1. Mo2AlC MAX phase (P63/mmc): r²SCAN lowest optical phonon frequency at Γ (imaginary shown as negative) 79.61 1/cm
2. Ti₂MoNi (P4/mmm): EAM (force field) mean atomic volume 15 Å3/atom
3. C40 VSi₂ (P6₄22): HISS electronic density of states near the Fermi level (within about 0.2 eV) 0.318 states/eV per atom
4. VPtGa (F4̄3m): B1WC calculated direct gap E_g,dir 1.226 eV
5. RbCuS (I4/mmm), initial space group I4̄m2: r²SCAN+D4 (remark: without LO-TO splitting) ω_max(Γ) 418 1/cm
6. beta-NiAl, sheared by +2.25% between the [001] and [110] axes: EAM (force field) (remark: without LO-TO splitting) ω_max(Γ) 338 1/cm
7. ordered Ba₀.₅Sr₀.₂₅Ca₀.₂₅ (Cmmm): LDA electronic density of states near the Fermi level (within about 0.2 eV) 1.117 states/eV per atom
8. Heusler Co₂MnGa, under biaxial strain of -2% in the (111) plane: HSE06 electronic density of states near the Fermi level (within about 0.2 eV) 0.333 states/eV per atom, spin polarization around the Fermi energy -26.14 %, highest spin magnetic moment among all atomic sites 3.931 μB [experiment: unstrained Co2MnGa (L21, Fm-3m): ordered moment = 3 μB (for Mn)]
9. Ge₃Ga₃Sb₃SeS₂ (P31m): rVV10 Hill-averaged shear modulus G_H 18.31 GPa, Hill Young's modulus E_H 46.30 GPa, highest Gamma-point phonon wavenumber of the calculated cell 267.8 1/cm, GeGaSbSe–GeGaSbS mixing energy (P3m1 endmembers as reference) -1.190 meV/atom, Hill-averaged Poisson ratio 0.265
10. CrSn₂ (P6₂22): PBEsol (remark: not the ground state) electronic density of states near the Fermi level (within about 0.2 eV) 0.741 states/eV per atom, spin polarization around the Fermi energy 11.51 %, Hill-averaged shear modulus G_H 32.43 GPa, Hill Young's modulus E_H 83.34 GPa, C11 111.4 GPa, C12 48.25 GPa
11. SrCu5 (F-43m): AM05 electronic density of states near the Fermi level (within about 0.2 eV) 0.574 states/eV per atom
12. MgHgZn₂Te₄ (P3m1), under biaxial strain of -1% in the (0001) plane: HSE06 lattice strain perpendicular to the (0001) planes 0.635 %